DFT results

- gas-phase dissociative ionization e⁻ + Htfac → CH3C(O)CHCCF3 + OH⁺ + 2 e⁻, parent molecule: trifluoroacetylacetone (enol): r2SCAN-D4//ωB97X-D3(BJ) thermochemical onset at 0 K 18.03 eV
- AlI2 + I⁺ + 2e⁻ channel in the electron ionization of gas-phase AlI3: CCSD(T)//ωB97X-D3(BJ) (remark: not checked against measurements) thermochemical onset at 0 K 13.56 eV
- the gas-phase dissociative electron attachment e⁻ + tBuNHNH2 → (CH3)3CNNH2⁻ + H, parent molecule: tert-butylhydrazine: CCSD(T)//ωB97X-D3(BJ) (remark: not checked against measurements) thermochemical onset at 0 K 3.28 eV
- the gas-phase dissociative electron attachment e⁻ + WF5(NH2) → WF5 + NH2⁻: ωB97M-V//ωB97X-D3(BJ) (remark: not checked against measurements) thermochemical onset at 0 K 2.56 eV
- the gas-phase dissociative ionization e⁻ + Rh(NH2)(chd) → Rh(NH2) + chd⁺ + 2 e⁻, chd: 1,3-cyclohexadiene: PBE0-D3(BJ)//ωB97X-D3(BJ) (remark: not checked against measurements) thermochemical onset at 0 K 10.76 eV
- gas-phase dissociative electron attachment e⁻ + PMe2(OtBu) → PMe2⁻ + OtBu: r2SCAN-D4//ωB97X-D3(BJ) (remark: not checked against measurements) thermochemical onset at 0 K 2.92 eV
- gas-phase dissociative ionization e⁻ + Li(Me-amd) → Li⁺ + Me-amd + 2 e⁻, Me-amd: N,N'-dimethylacetamidinato: PBE0-D3(BJ)//ωB97X-D3(BJ) (remark: not checked against measurements) thermochemical onset at 0 K 9.13 eV
- gas-phase DI process e⁻ + CH3OO → 2e⁻ + O2⁺ + CH3, parent molecule: methylperoxyl radical: PBE0-D3(BJ)//ωB97X-D3(BJ) (remark: not checked against measurements) thermochemical onset at 0 K 13.63 eV
- gas-phase dissociative ionization e⁻ + TaF4(OiPr) → TaF3(OiPr)⁺ + F + 2 e⁻: B2GP-PLYP-D3(BJ)//ωB97X-D3(BJ) (remark: not checked against measurements) thermochemical onset at 0 K 12.42 eV
- gas-phase dissociative ionization e⁻ + TiF4(NMe3) → TiF3(NMe3)⁺ + F + 2 e⁻: PBE0-D3(BJ)//ωB97X-D3(BJ) (remark: not checked against measurements) thermochemical onset at 0 K 11.89 eV
- gas-phase dissociative ionization e⁻ + ZrCl3(SMe) → ZrCl3⁺ + SMe + 2 e⁻: ωB97M-V//ωB97X-D3(BJ) (remark: not checked against measurements) thermochemical onset at 0 K 11.40 eV
- gas-phase dissociative electron attachment e⁻ + InCl(NMe3) → In(NMe3) + Cl⁻: CCSD(T)//ωB97X-D3(BJ) (remark: not checked against measurements) thermochemical onset at 0 K 1.06 eV
- the gas-phase dissociative ionization e⁻ + InMe2(SiMe3) → InMe(SiMe3) + CH3⁺ + 2 e⁻: B2GP-PLYP-D3(BJ)//ωB97X-D3(BJ) (remark: not checked against measurements) thermochemical onset at 0 K 12.35 eV
- the gas-phase dissociative electron attachment e⁻ + Te(tBu)F → Te(tBu)⁻ + F: r2SCAN-D4//ωB97X-D3(BJ) (remark: not checked against measurements) thermochemical onset at 0 K 1.86 eV
- the gas-phase ion-pair formation e⁻ + HfCl4(CO) → HfCl4⁻ + CO⁺ + e⁻: B2GP-PLYP-D3(BJ)//ωB97X-D3(BJ) (remark: not checked against measurements) thermochemical onset at 0 K 13.24 eV
- TiClBr2 + Br⁺ + 2e⁻ channel in the electron ionization of gas-phase TiClBr3: CCSD(T)//ωB97X-D3(BJ) (remark: not checked against measurements; some of this molecule's thresholds have a large triples correction) thermochemical onset at 0 K 15.00 eV